Calculated properties

r2SCAN+U run on CaCr₂Cu₃O₁₂Sb₂ (No. 201) finished: copper site moment = -0.65 Bohr magnetons, chromium site moment = 2.41 Bohr magnetons, oxygen site moment = -0.07 Bohr magnetons
r2SCAN+rVV10 run on nickel rhodium telluride Ni₂RhTe₃ (No. 11) finished: DOS(EF) = 0.69 per eV per atom
r2SCAN+rVV10 shifted to the HSE06 gap run on N₂Po₃Sr₆ (No. 139) finished: calculated excess of the optical onset over the energy gap = 0.19 eV, direct absorption onset at α = 10 μm⁻¹ = 2.88 eV, optical absorption coefficient for vertical transitions at a wavelength of 589 nm = 7.4 per μm, η_max of an ideal 0.5 μm thick solar cell (direct transitions only) = 28.3 %
r2SCAN run on CaMg3Zn3 (P21/m) finished: mean atomic volume = 21.5 Å³/atom
r2SCAN+U+rVV10 run on Tl2GaTiCl6 (P-1) finished: mh* at 9° from [110] = 2.2 m0, mh* at 10° from [11̄0] = 4.4 m0, effective mass of holes at 4° to the ab-plane normal = 18 m0
r2SCAN run on Y-Rh-Ir-Sn compound Y₃Rh₂IrSn₃ (No. 189) finished: 5s orbital population per Sn atom (occupied states) = 1.3, mean energy of the filled tin 5s states measured from the Fermi level = -7.82 eV, 5p orbital population per Sn atom (occupied states) = 2.8, mean energy of the filled tin 5p states measured from the Fermi level = -2.94 eV
r2SCAN run on strontium lanthanum fluoride SrLa₂F₈ (No. 8) finished: E(VB) − E(VB−1) = 0.02 eV
r2SCAN run on yttrium iron antimonide YFe₄Sb₂ (No. 136) finished: electric field gradient Vzz at Y = 0.68 ×10²¹ V/m², asymmetry parameter of the electric field gradient at Y = 0.06, electric field gradient Vzz at Fe = 3.92 ×10²¹ V/m², asymmetry parameter of the electric field gradient at Fe = 0.17, electric field gradient Vzz at Sb = 10.7 ×10²¹ V/m², asymmetry parameter of the electric field gradient at Sb = 0.30
r2SCAN run on yttrium palladium germanide Y₃Pd₂Ge₄ (No. 12) finished: σ_abs/V for a small spherical nanoparticle in water at λ = 400–700 nm = 18 μm²/μm³, σ_abs/V for a small spherical nanoparticle in water at λ = 700–1350 nm = 6.3 μm²/μm³
r2SCAN run on strontium platinum gallium silicide Sr₂Pt₃GaSi₄ (No. 115) finished: ρλ product along the least favorable axis = 32.1 ×10⁻¹⁶ Ω m²
r2SCAN run on magnesium manganese ruthenium carbide MgMn₂RuC (No. 123) finished: mean atomic volume = 13.2 Å³/atom
r2SCAN+U run on calcium lanthanum molybdenum oxide CaLa₂MoO₆ (No. 14) finished: m*_DOS (electrons) = 16 m0, effective density of states in the conduction band at 300 K = 1.6e+21 per cm³, energy offset of the next same-spin conduction band = 0.00 eV, valence-band hole effective mass = 8.4 m0, valence-band density-of-states effective mass = 8.6 m0, effective density of states in the valence band at 300 K = 6.3e+20 per cm³
r2SCAN+rVV10 run on La-Ni-Bi compound La₃NiBi (No. 62) finished: Drude plasma energy ħΩ_p = 1.03 eV, square root of the mean-square Fermi velocity = 2.09 ×10⁵ m/s, ρλ = 104 ×10⁻¹⁶ Ω m², smallest principal plasma frequency = 0.64 eV, ħω_p (max) = 1.38 eV, ρ0λ along the best axis = 62.9 ×10⁻¹⁶ Ω m²
r2SCAN run on La3Co3Bi (P21/m) finished: net spin moment = 0.00 μB per atom
r2SCAN run on GeOSe (No. 9) finished: mean atomic volume = 22.4 Å³/atom
r2SCAN+U run on F₉O₃V₄ (No. 1) finished: m*_DOS (electrons) = 12 m0, effective density of states in the conduction band at 300 K = 1e+21 per cm³, energy offset of the next same-spin conduction band = 0.30 eV, valence-band hole effective mass = 5.5 m0, valence-band density-of-states effective mass = 6.7 m0, effective density of states in the valence band at 300 K = 4.3e+20 per cm³
r2SCAN+rVV10 shifted to the HSE06 gap run on Br₆InSbTl₂ (No. 146) finished: calculated excess of the optical onset over the energy gap = 0.14 eV, direct absorption onset at α = 10 μm⁻¹ = 2.70 eV, optical absorption coefficient for vertical transitions at a wavelength of 589 nm = 0.00 per μm, η_max of an ideal 0.5 μm thick solar cell (direct transitions only) = 12.3 %
r2SCAN+rVV10 run on Au₂GeTe₄Zn (No. 121) finished: electric field gradient Vzz at Zn = 1.67 ×10²¹ V/m², asymmetry parameter of the electric field gradient at Zn = 0.00, modulus of the zinc nuclear quadrupole coupling e²Qq/h = 4.93 MHz, max. NQR freq. (Zn) = 1.48 MHz, electric field gradient Vzz at Ge = 1.35 ×10²¹ V/m², asymmetry parameter of the electric field gradient at Ge = 0.00
r2SCAN run on Ba-Ag-Au compound BaAg₂Au₂ (No. 139) finished: reflectivity at 450 nm = 44 %, reflectivity at 550 nm = 59 %, reflectivity at 633 nm = 50 %, reflectivity at 650 nm = 50 %
r2SCAN run on Ti-Pd-Au compound Ti₂PdAu (No. 123) finished: σ_abs/V for a small spherical nanoparticle in water at λ = 400–700 nm = 18 μm²/μm³, σ_abs/V for a small spherical nanoparticle in water at λ = 700–1350 nm = 6.0 μm²/μm³
r2SCAN run on Pt-Pd-Ga compound Pt₂PdGa (No. 69) finished: Pt 5d PDOS at EF (states/eV/Pt atom) = 0.62, Pd 4d PDOS at EF (states/eV/Pd atom) = 0.62, Ga 4s PDOS at EF (states/eV/Ga atom) = 0.11, Ga 4p PDOS at EF (states/eV/Ga atom) = 0.12
r2SCAN+rVV10 run on Sr3ZnBi (C2/m) finished: mean atomic volume = 37.6 Å³/atom
HSE06 run on calcium cobalt oxide CaCoO₃ (No. 11) finished: calculated minimum direct energy gap = 2.15 eV
r2SCAN+rVV10 run on Rb2LiCmCl6 (Fm-3m) finished: effective density of states in the valence band at 300 K = 7.5e+20 per cm³, separation of the two highest valence bands in the VBM spin channel = 0.00 eV, E_VBM − E_VBM(opposite spin) = 0.47 eV